DFT results

When Zr2MnGe2 [C2/m, monoclinic] is calculated with DFT-r2SCAN (remark: metallic, and in good metals electrons carry most of the heat), the bulk-to-shear modulus ratio is 1.54, the longitudinal wave velocity is 5.69 km/s, the sound velocity vT (shear mode) is 3.36 km/s, the average sound speed v_avg is 3.72 km/s, the Debye characteristic temperature is 424 K and the κ_min is 1.0 W/(m K).
When Ca8Zn3CoSi8O28 [P-4, tetragonal] is calculated with DFT-HSE06, the maximum absolute site-projected moment within Co spheres is 2.51 Bohr magnetons.
When TlSrSeCl [R3m, rhombohedral] is calculated with r2SCAN+rVV10, the in-plane (ab) electron effective mass is 0.32 m0 and the electron effective mass along [001] is 0.40 m0.
When Ba2Ag2TeSe2 [C2/m, monoclinic] is calculated with r2SCAN+rVV10, the electron DOS effective mass is 0.26 m0, the NC (300 K) is 3.3e+18 per cm³, the energy offset of the second conduction band from the first is 1.39 eV, the effective mass of a hole (m*h) is 0.60 m0, the DOS effective mass m*_DOS (holes) is 1.9 m0 and the valence band effective density of states Nv at 300 K is 6.3e+19 per cm³.